Q: What does PBEsol give for Fe2TeSe3 (Pm)?
A: The energy relative to the composition-weighted average of FeTe2 and FeSe2 in their Pnnm forms is 30.30 meV atom⁻¹.